formula & symmetry & system & functional & remark & result & experiment \\
\hline
tetragonal ZrMoP & P4/nmm & - & PBEsol, harmonic & - & PBEsol frequency of the lowest zone-center optical mode (imaginary given as negative) 72 cm-1; highest Γ-point phonon frequency without LO-TO splitting (PBEsol) 401 cm-1; PBEsol frequency of the softest cell-doubling mode (negative values denote imaginary modes) 25 cm-1; PBEsol frequency of the most unstable phonon mode (negative, or 0 if no mode is unstable) 0 cm-1; maximum lattice vibrational frequency at the PBEsol level 412 cm-1; ⟨ω$_{ph}$⟩ from PBEsol 222 cm-1 & - \\
Ca2GeS4 & Pnma & - & r2SCAN+rVV10 & - & shear modulus μ 20 GPa; modulus of elasticity in tension 51 GPa & - \\
rhombohedral Sc$_{4}$NiIr$_{2}$ & R$\bar{3}$m & - & Eliashberg theory (on r2SCAN's linear response, with PBEsol's spin-orbit correction) & - & electronic heat capacity coefficient calculated with r2SCAN, after any correction for spin-orbit interaction 11.36 mJ/(mol K²); anisotropic Eliashberg Tc with the r2SCAN functional (incl. SOC correction, if any) 0.0 K; EPC constant λ 0.26; T$_{c}$ from the isotropic Eliashberg equations using r2SCAN with any SOC correction applied 0.0 K; electron–phonon coupling constant times mean square phonon energy (r2SCAN, including any spin–orbit correction) 113 meV²; ω$_{ln}$ 16.3 meV & - \\
orthorhombic Ti$_{2}$Ga$_{3}$Al & Cmmm & - & DFT-r2SCAN & - & electron–phonon coupling constant times mean square phonon energy (r2SCAN, including any spin–orbit correction) 157 meV²; ω$_{ln}$ 22.9 meV & - \\
monoclinic Zr$_{4}$Cu$_{2}$In$_{5}$ & P2/m & - & DFT-r2SCAN & - & D$_{calc}$ 7.87 g/cm3; formation energy ΔE$_{cp}$ relative to the most competing phases 35 meV atom⁻¹; atomization energy per atom 4.21 eV per atom; total density of states (TDOS) at E$_{F}$ 0.68 per eV per atom & - \\
orthorhombic Sc$_{3}$AlO$_{6}$ & Cmc2$_{1}$ & (110) facet & DFT-r2SCAN & - & surface energy per unit area 1.00 J/m2 & - \\
Zr4BN3 & R-3m & spin-orbit: if heavy & r2SCAN with the coupling to phonons & - & electronic heat capacity coefficient calculated with r2SCAN, after any correction for spin-orbit interaction 9.40 mJ/(mol K²) & - \\
rhombohedral NaLuTe$_{2}$ & R$\bar{3}$m & - & Boltzmann equation in r2SCAN+rVV10 & - & relative coherence contribution to the lattice thermal conductivity at 300 K (BTE, r2SCAN) 3.48 %; anisotropy factor κ$_{lat}$(max)/κ$_{lat}$(min) at T = 300 K from the BTE with the r2SCAN meta-GGA 2.15; r2SCAN BTE phonon thermal conductivity κ$_{ph}$ in the direction of poorest heat conduction at 300 K 1.33 W/(m·K); average phonon linewidth-to-frequency ratio at 300 K from the Boltzmann transport equation with r2SCAN 2.24 %; κ$_{l}$,avg (300 K, phonon BTE, r2SCAN) 2.35 W/(m·K) & - \\
TmRuZn & Imma & - & DFT-r2SCAN & - & volume per atom 17.3 Å^3/atom & - \\
Co4Ga3Ge & Im-3m & - & DFT-r2SCAN & - & CIELAB chroma 6; L* 75.1; CIELAB red–green component -3; b* (yellowness/blueness) 4; smallest principal plasma frequency ħω_p 3.09 eV; intermediate principal plasma energy normalized to the largest 1 & - \\
orthorhombic Ca$_{3}$In$_{4}$O$_{9}$ & Cmm2 & gap: HSE06, wavelength: 193, period: 100, width: 30, height: 150 & r2SCAN with the gap of HSE06, with independent particles & - & 193 nm refractive index (RI) of the film 1.97; 193 nm k value of the film 0.49 & - \\
scheelite-type lead molybdate & - & - & Boltzmann equation in r2SCAN & - & relative coherence contribution to the lattice thermal conductivity at 300 K (BTE, r2SCAN) 24.42 %; anisotropy factor κ$_{lat}$(max)/κ$_{lat}$(min) at T = 300 K from the BTE with the r2SCAN meta-GGA 1.13; r2SCAN BTE phonon thermal conductivity κ$_{ph}$ in the direction of poorest heat conduction at 300 K 1.24 W/(m·K); average phonon linewidth-to-frequency ratio at 300 K from the Boltzmann transport equation with r2SCAN 4.61 %; average lattice thermal conductivity at 300 K (r2SCAN) 1.35 W/(m·K) & thermal conductivity = 1.5 W/(m K) (scheelite, single crystal, 298 K) \\
NiCu3 & Cmmm & - & DFT-r2SCAN & the magnetic order is undecided & magnetic moment 0.08 μ_B/atom & - \\
Sr5Cr5O14 & R-3m & - & DFT-r2SCAN & - & K$_{0}$ 131 GPa & - \\
Au2GeF8 & P-1 & - & DFT-HSE06 & - & calculated smallest direct gap 3.02 eV & - \\
monoclinic Li$_{4}$Ni$_{3}$Ti$_{3}$Nb$_{2}$O$_{16}$ & Cm & - & Meep, on r2SCAN+U with the gap of HSE06 & - & ER of the wire-grid polarizer (WGP) at 365 nm 0.3 dB; TM transmittance of the wire-grid polarizer at 365 nm 96 % & - \\
orthorhombic Sc$_{2}$ZrN$_{3}$ & Immm & - & linear response in r2SCAN & - & EPC constant λ 0.35 & - \\
monoclinic RbCuPdSe$_{5}$ & P2$_{1}$/m & - & DFT-r2SCAN & - & D$_{calc}$ 5.21 g/cm3; formation energy ΔE$_{cp}$ relative to the most competing phases -15 meV atom⁻¹; atomization energy per atom 3.18 eV per atom & - \\
monoclinic KNdGeS$_{4}$ & P2$_{1}$ & - & DFT-r2SCAN & - & high-frequency dielectric constant ε$_{∞}$ (r2SCAN) 4.57 & - \\
triclinic Ti$_{2}$V$_{2}$O$_{7}$ & P$\bar{1}$ & - & DFT-r2SCAN & - & volume per atom 10.4 Å^3/atom & - \\
tetragonal Ag$_{2}$MgSiS$_{4}$ & I$\bar{4}$2m & - & r2SCAN+rVV10 & - & shear modulus μ 17 GPa; modulus of elasticity in tension 46 GPa & - \\
BaCuGa & P213 & - & r2SCAN with the coupling to phonons & - & electronic heat capacity coefficient calculated with r2SCAN, after any correction for spin-orbit interaction 1.73 mJ/(mol K²) & - \\
InSbS4 & P2/m & - & r2SCAN+rVV10 with independent particles and HSE06's gap, where absorption reaches 1 per μm & by direct transitions alone, 0.48 eV above the indirect gap & absorption onset (α = 1 μm⁻¹) 1.60 eV & - \\
Y4HgTe3 & Cmmm & - & r2SCAN+rVV10 & - & calculated band gap 0.00 eV & - \\